Compound	Case	Functional	Remark	Result
aqueous cleavage of the B-O bond of B(OH)2-OSi(OH)3 (a cluster model of borosilicate glass) by HF2⁻ with NH4⁺	explicit solvation by 3 extra waters, 1 molar etchant in preassociated form, associative channel	PBE0-D3(BJ)/SMD//B3LYP-D4	this method missed its lab check	reactant-complex free energy at 25 °C, referenced to the free reactants 9.8 kJ mol⁻¹; ΔG_TS1 relative to the sum of the isolated reactants (B–F bond making, T = 25 °C) 36.5 kJ mol⁻¹; Gibbs free energy at 25 °C of adduct intermediate Int1 referenced to the infinitely separated reactants 10.9 kJ mol⁻¹; G_rel of the 2nd TS (2 H transfers, T = 25 °C, zero at isolated reactants) 21.4 kJ mol⁻¹; Gibbs free energy of the second intermediate (adduct) relative to the separated reactants at 25 °C 23.1 kJ mol⁻¹; Gibbs free energy change from the isolated reactants to transition state 3 (boron–oxygen bond scission) at 25 °C 38.0 kJ mol⁻¹
aqueous-phase scission of the germanium–silicon bond in GeH2(SiH3)-SiH3 (a molecular model for SiGe) by NH3	3 extra explicit H2O, [etchant] = 1 M, direct route, no adduct	LC-ωPBE-D3(BJ)/SMD//B3LYP-D4	this method missed its lab check	reactant-complex free energy at 25 °C, referenced to the free reactants 26.4 kJ mol⁻¹; ΔG(separated reactants → intermediate) at 25 °C, with the bond cleaved and a new substituent on the central atom 171.4 kJ mol⁻¹; G_rel of the 2nd TS (2 H transfers, T = 25 °C, zero at isolated reactants) 180.2 kJ mol⁻¹; free energy of the product complex with respect to the isolated reactants at 25 °C 45.9 kJ mol⁻¹
the aqueous cleavage of the Si-O bond of Si(OH)3-OSiH3 (a cluster model of SiO2) by HO2⁻ (keeping its O-O bond)	3 further explicit waters, etchant at 1 mol/L, associative path	ωB97M-V/SMD//B3LYP-D4	this method missed its lab check	reactant-complex free energy at 25 °C, referenced to the free reactants -18.3 kJ mol⁻¹; ΔG_TS1 relative to the sum of the isolated reactants (Si–O bond making, T = 25 °C) 18.1 kJ mol⁻¹; Gibbs free energy change for forming the intermediate adduct from the separated reactants at 25 °C 3.8 kJ mol⁻¹; Gibbs free energy of TS2 (Si–O bond cleavage) relative to the separated reactants at 25 °C 47.8 kJ mol⁻¹; free energy of the product complex with respect to the isolated reactants at 25 °C 5.8 kJ mol⁻¹
Si-Si bond scission by HF2⁻(aq) in Si(OSiH3)2(SiH3)-SiH3 (a molecular model of Si under native oxide)	3 extra explicit H2O, [etchant] = 1 M, associative pathway	r2SCAN-D4/SMD//B3LYP-D4	this method missed its lab check	reactant-complex free energy at 25 °C, referenced to the free reactants 30.9 kJ mol⁻¹; ΔG_TS1 relative to the sum of the isolated reactants (Si–F bond making, T = 25 °C) 38.0 kJ mol⁻¹; Gibbs free energy at 25 °C of adduct intermediate Int1 referenced to the infinitely separated reactants 36.1 kJ mol⁻¹; relative Gibbs energy of TS2 (Si-Si cleavage, 25 °C, separated reactants = 0) 58.8 kJ mol⁻¹; second-intermediate free energy referenced to the free reactants (bond broken, entering group bonded to the centre, 25 °C) 43.9 kJ mol⁻¹; ΔG(separated reactants → TS3) at 25 °C with 2 H transfers in TS3 49.4 kJ mol⁻¹